DFT results

| crystal | space group | method | remark | result |
|---|---|---|---|---|
| Tl2LiCsO4 | R3m | DFT-r2SCAN | - | magnetic moment per atom 0.00 Bohr magnetons per atom |
| Ga3Pd2Gd | P6/mmm | DFT-r2SCAN | - | theoretical band gap 0.00 eV |
| BeHg2F6(20-1) surface | C2/c | HSE06, with the vacuum from r2SCAN+rVV10 | - | ionisation energy calculated with HSE06 9.71 eV; EA (HSE06, most stable surface) 6.07 eV |
| Os(0001)-supported Ru3Os at 50 °C under a pressure of 1000 Pa | - | RPBE | counted from water less hydrogen | energy of O* -0.19 eV |
| HfO2: polar orthorhombic HfO2 with 1 F, 1 Si and 1 H added, and 1 Hf removed, in charge state +2, structure e19a11 | - | PBEsol | - | total energy change from the initial state -0.71 eV |
| lanthanum dititanate pyrochlore | - | DFT-r2SCAN | - | magnetic moment per atom 0.00 Bohr magnetons per atom |
| ScRh3V4O16 | C2/m | DFT-r2SCAN | - | magnetic moment per atom 0.00 Bohr magnetons per atom |
| La2H2Se | P-3m1 | DFT-r2SCAN | - | V/N 20.5 A^3/atom |